Calculated properties

formula; space group; case; theory; remark; result
AlH(CH3)* on Al-terminated Al3Ta(110) precovered by CH3O* at 8.6 nm⁻²; -; 1.4 nm² surface supercell; rev-vdW-DF2; "this method missed its lab check on clean surfaces; the surface itself rearranges; the layer rearranges into a lower form than its reference; an adsorbed state may be short-lived; the layer has a lower arrangement that the search missed"; "formation energy (against Al(s) and CH4(g)) 0.53 eV; change in adsorption energy from the clean surface (positive if weaker) 0.49 eV"
amorphous InGaZnO4; -; "Zn atom (with a share of the trapped electrons; neighbours O at 1.92, 1.99 and 2.04 Å; nearest metal Zn at 2.47 Å; 1.81 Å from the defect) at an O vacancy with one H 2.7 Å away (charge -1; as H on metal; the missing O was bonded to 1 In and 2 Zn; the metals nearest to the vacant site are Zn at 1.2 Å, Zn at 1.8 Å, In at 2.3 Å, Ga at 2.9 Å and Ga at 2.9 Å)"; LAK ΔSCF on r2SCAN geometries; "not checked against measurements; a learned potential made the glass; metals trap two of the electrons, and in HSE06 such forms are almost never as stable as charge +1; without the cell's charged background, about 0.2 eV higher per unit of positive charge"; core-level Zn 2p binding-energy shift (relative to its element's mean in the defect-free film) -0.43 eV
Si(100)-(2×1), with one NH2 and one H on each dimer, and every NH2 on the same side of the row; -; Si atom (bonded to 4 Cl, and to N of the surface) of intact adsorbed SiCl4, coverage 0.85 per nm²; PBEsol ΔSCF on r2SCAN+rVV10 geometries; "its lab check passed, but had no case like this; less sure, as electrons probably drifted into a level that the hole pulls down"; "core-level Si 2p3/2 binding energy (from the vacuum level of the adsorbate-free surface, calibrated to one measured line) 107.27 eV; core-level Si 2p3/2 binding-energy shift (relative to the substrate's own line) 3.89 eV"
rutile TiO2; -; Hg_Ti, μ_tot(q = 0) = 0 μB, μ_tot(q = -1) = 1 μB, q = 0 in a metastable atomic configuration; HISS + one-dimensional multiphonon theory with HSE06 coupling; "one charge is never the lowest (negative U); depends on the cell's size; the host also self-traps holes; other routes probably dominate; such values missed their lab check badly, and real capture can be far faster"; direct multiphonon capture cross-section at 300 K (hole capture at charge -1) 2e-18 cm²
a-InZnO (In:Zn = 2:1); -; "H atom (neighbours Zn at 1.60 Å (which has 3 O), Zn at 1.62 Å (3 O); nearest O at 2.44 and 2.69 Å) at an O vacancy holding two H (charge 0; as two H on metals; the missing O was bonded to 1 In and 2 Zn; nearest metals Zn at 2.0 Å, In at 2.1 Å, Zn at 2.3 Å, In at 3.4 Å and In at 3.4 Å)"; LAK on r2SCAN geometries; "such values missed their lab check, which had only other elements; a learned potential made the glass"; "quadrupole coupling C_Q of ²H 0.066 MHz; field-gradient asymmetry η 0.74"
thermal ALD of W on W(110) using W(CO)6 and HCHO; -; doses: 10 Pa for 2 s then 100 Pa for 10 s, with 5 s purges; a mean-field microkinetic model on rev-vdW-DF2 (worse than guessing on published processes); "this model missed its lab check; the model has no sink for the precursor's carbon, so any that stays limits growth; saturation is unsure, as dense layers rebuild the surface; no growth of W, with solid C favoured; that may be false, as this functional puts deposition too far uphill"; "net W growth per cycle (100 °C) 0.00 atoms/nm²; net W growth per cycle (200 °C) 0.00 atoms/nm²; net W growth per cycle (300 °C) 0.00 atoms/nm²; net W growth per cycle (400 °C) 0.00 atoms/nm²"
2H-MoS2:N (P63/mmc, [N] = 5.8×10²⁰ cm⁻³, 1.56% of S sites); -; layered bulk crystal, periodic neutral dopants, pristine r2SCAN+rVV10 cell, no SOC; r2SCAN on r2SCAN+rVV10 geometries; not checked against measurements; number of free holes per dopant 1
α-quartz SiO2(10-10) with 7.6 vicinal SiOH/nm²; -; "band of the bend of OH bonded to Si (mixed with the Si-O stretch of OH bonded to Si; the higher in wavenumber of 2 such; one mode per cell) at the reacting site after the step O-H* + HfCl4 → O-HfCl3* + HCl, 1.3 nm² supercell"; GGA-PBEsol; "not checked against measurements; the product may have lower forms; rough, from few k-points"; infrared intensity (per cell, summed over both in-plane directions) 29 km/mol
gaseous Hmmp; -; name: 1-methoxy-2-methyl-2-propanol; binary-encounter-Bethe (BEB) theory on G0W0 levels//ωB97X-D3(BJ); not checked against measurements; "total electron-impact ionization cross section at 100 eV 17.6 Å²; total electron-impact ionization cross section at 200 eV 14.3 Å²; total electron-impact ionization cross section at 500 eV 8.51 Å²; total electron-impact ionization cross section at 1000 eV 5.19 Å²"
gas-phase dissociative ionization e⁻ + ScH(tBu)2 → Sc(tBu)2⁺ (rearranged) + H + 2 e⁻; -; -; B2GP-PLYP-D3(BJ)//ωB97X-D3(BJ); not checked against measurements; thermochemical threshold energy at 0 K 8.00 eV
GaN; -; Ge_Ga-Be_Ga pair, charge 0, atom: N with 1 Ge at 1.86 Å, 1 Be at 1.93 Å and 2 Ga at 1.97 Å, 1.9 Å from the defect; r2SCAN ΔSCF; such values missed their lab check; "core-level N 1s binding-energy shift (relative to the perfect crystal) 0.14 eV; initial-state part of the N 1s shift (relative to the perfect crystal) 0.12 eV; final-state (screening) part of the N 1s shift (relative to the perfect crystal) 0.02 eV"
ZrHfO4; Pc, No. 7; N_O-Al_Zr pair, polar orthorhombic phase, Hf and Zr in alternate (001) planes, charge -1, spin 1/2, on the O site with 1 Hf and 2 Zr at a mean 2.11 Å, about C1 symmetry, nucleus: N with 1 Al at 1.97 Å, 1 Hf at 2.22 Å and 1 Zr at 2.25 Å, part of the defect and with the most spin; HSE; -; "principal ¹⁴N hyperfine value (smallest in size) -15.0 MHz; principal ¹⁴N hyperfine value (middle in size) -15.8 MHz; principal ¹⁴N hyperfine value (largest in size) 98.3 MHz; core-polarization part of the isotropic ¹⁴N hyperfine coupling -38.7 MHz"
B/P co-doped amorphous silica (3 B and 2 P per 14 Si, Si28B6P4O75 supercell); -; reaction P-O + H2S → P-SH + H-O of one molecule with one P-O bond, at a representative 1.56 Å P–O bond, attacked P coordinated by 4 O, leaving O by 1 P and 1 Si, P–O–Si angle 134°; rev-vdW-DF2 on r2SCAN+rVV10 geometries; "not checked against measurements; the glass is a bond-switching model"; energy of the molecule beside the bond before it reacts (relative to the free gas and the empty glass) 0.57 eV
INT1 for aqueous HF2⁻/NH4⁺-mediated Si–N cleavage in Si(CH3)2(NH2)–NHSiH3 (SiCN cluster model); -; "3 further explicit waters, etchant at 1 mol/L, its parts already together, associative path; at this point: adduct"; ωB97M-V/SMD//B3LYP-D4; -; "Si-N Wiberg bond order (bond to the leaving group) 0.75; intrinsic atomic orbital charge on the central Si 1.63 e; intrinsic atomic orbital charge on the leaving N -1.16 e; Si-F Wiberg bond order (new bond) 0.45"
zincblende GeSi; F-43m, No. 216; Cr_i, modeled as ordered, net defect charge +1 e, 2S = 5, defects at 1 × 10²⁶ m⁻³, scattering by free carriers omitted; r2SCAN + T-matrix and Boltzmann transport; "this method missed its lab check on dopants that give free carriers; leaves out scattering by the defect's spin or reorientation; the real, disordered material conducts heat much less well"; "mean phonon-defect scattering rate (0.5 THz) 0.0080 ns⁻¹; mean phonon-defect scattering rate (1 THz) 0.17 ns⁻¹; mean phonon-defect scattering rate (1.5 THz) 1.5 ns⁻¹; mean phonon-defect scattering rate (2 THz) 13 ns⁻¹; mean phonon-defect scattering rate (3 THz) 53 ns⁻¹; mean phonon-defect scattering rate (4 THz) 42 ns⁻¹"
gaseous SiI(N(CH3)2)3; -; -; ωB97X-D3(BJ); -; dipole moment 3.03 D